At the revPBE level, a 2D sheet of GeBi2Te4 (remark: doubtful) shows a CBM depth below vacuum of 4.25 eV.